Simulation summary

compound, space group, case, method, result
Hf2Ti3Nb3C4, P3m1, "neutral Ti vacancy (site 1 of 3), 48-atom cell", hybrid DFT (HSE06), electronic density of states near the Fermi level (within about 0.4 eV) 0.453 states/eV per atom
CsAlH2, Cmcm, -, DFT (PBEsol), calculated E_gap 0.82 eV